Calculations on Pd2PtAl6 (Immm) with r2SCAN yield a photon-energy span of the optically clear window above the lowest-lying plasmon mode of 0.00 eV, a spectral bandwidth of optical hyperbolicity of 0.00 eV, a metric chroma (C*) of 24, a lightness L* of 94, a colour coordinate a* of -7 and a CIELAB b* of 23.